Simulation summary

In experiments on VOF2 (phase not stated), the density is 3.396 g/cm³ (293 K, pycnometry).
Q: What does PBE0 give for vanadium oxydifluoride (VOF$_{2}$) [I4cm]?
A: The calculated direct gap E$_{g}$^dir is 4.89 eV, the density is 3.22 g/cc and the energy relative to the most stable decomposition products is 15 meV per atom.